Calculated properties

1. orthorhombic TaBiSn2O6 in Pmm2: GGA-PBE electron effective mass 0.64 electron masses
2. rhombohedral ordered Mg0.5Zn0.5Sn0.5Si0.5O3 in R3: MACE-MPA-0 (machine-learned potential) elastic constant C44 45.55 GPa, Poisson's ratio (Hill average) 0.305, longitudinal speed of sound in a polycrystal 6.859 km/s, transverse speed of sound in a polycrystal 3.629 km/s, elastic Debye temperature 552.9 K
3. orthorhombic PdNi2TaTi2Ge3 in Amm2, ε_biax = +1.5% in the (001) plane: GGA-PBEsol longest distance from Ta to its first shell of neighbours 3.273 Å, strain normal to the (001) plane -1.278 %
4. rhombohedral ordered Hf1.5Ti1.5N2 in R32: revTPSS (remark: doubtful: it includes the strain energy of another functional's geometry) formation energy -1.49 eV per atom
5. orthorhombic ordered Hf0.25Zr0.75N in Cmmm, ε_biax = -0.8% in the (010) plane: GGA-PBEsol density of states within about 0.2 eV of the Fermi level 0.315 states/eV per atom, energy relative to the unstrained cell 3.188 meV/atom, mean in-plane stress, positive in tension -5.695 GPa
6. Y4Sb2Te3 in P-43m: LDA (remark: doubtful: it includes the strain energy of another functional's geometry) formation energy -0.71 eV per atom
7. rhombohedral Al4C2Ge in R3m: rev-vdW-DF2 lattice constant a 3.221 Å, lattice constant c 34.18 Å, density 3.319 g/cm³, mean distance to the nearest neighbour 2.132 Å
8. orthorhombic ordered Hf0.25Zr0.75O2 in Pmm2: vdW-DF-cx electron effective mass 0.82 electron masses
9. rhombohedral FeMn2Te3 in R32, ε_biax = -2.25% in the (0001) plane: WC magnetic moment 1.56 μB per atom
10. hexagonal CuSi3 in P-6m2: GGA-PBEsol formation energy 0.27 eV per atom
11. tetragonal ZnSbAsO in P4/nmm, at a pressure of 6 GPa: LDA density of states within about 0.2 eV of the Fermi level 0.075 states/eV per atom
12. CdHgSTe in R3m: TPSS volume 31.4 Å³ per atom
13. tetragonal ZnMn6GeC2 in P4/mmm, +1.5% [001] uniaxial strain: LDA volume 10.4 Å³ per atom
14. rhombohedral ordered In0.5Ga0.5P0.25Sb0.75 in R3m: r²SCAN volume 29.8 Å³ per atom
15. orthorhombic GeSi2O6 in C222, ε_biax = -1.2% in the (001) plane: GGA-PBE volume 14.7 Å³ per atom
16. orthorhombic ordered Mg0.5Zn0.5O in Ima2: SevenNet-l3i5 (machine-learned potential) energy relative to the Cmmm order -2.186 meV/atom
17. rhombohedral Zr3La4O12 in R-3, ε_biax = -0.8% in the (10-10) plane: GGA-PBE lattice constant c 26.73 Å, density 6.417 g/cm³, mean distance to the nearest neighbour 2.152 Å, shortest distance from O to its first shell of neighbours 2.058 Å, longest distance from O to its first shell of neighbours 2.437 Å, strain normal to the (10-10) plane 0.605 %
18. trigonal ZnCuO2 in P3m1: GGA-PBEsol bulk modulus 147 GPa
19. monoclinic TaCoCa2O6 in P2_1/m: PBE+U largest spin moment on one atom 3.030 μB
20. hexagonal B3V3N8 in P-6: PET-OMAD-S (machine-learned potential) formation energy -0.72 eV per atom
21. hexagonal B2NP in P-6m2, at a pressure of 6 GPa: GFN1-xTB (tight binding) (remark: doubtful: it relaxed to a cell whose proportions differ from the given one's by over 8%) computed smallest direct gap 0.542 eV
22. HfRuN2 in P-6m2: PET-MAD-S 1.6 (machine-learned potential) (remark: without LO-TO splitting) highest zone-center phonon 650 cm⁻¹
23. monoclinic ordered ZnSnP1.5As0.5 in C2, ε_biax = +1% in the (010) plane: GGA-PBEsol lattice constant a 12.85 Å, lattice constant b 5.609 Å, lattice constant c 5.737 Å, density 4.810 g/cm³, mean distance to the nearest neighbour 2.419 Å, shortest distance from P to its first shell of neighbours 2.366 Å
24. GaAl7As8 in C2/m, -2.25% uniaxial strain along [100], other dimensions held: WC density of states within about 0.4 eV of the Fermi level 0.202 states/eV per atom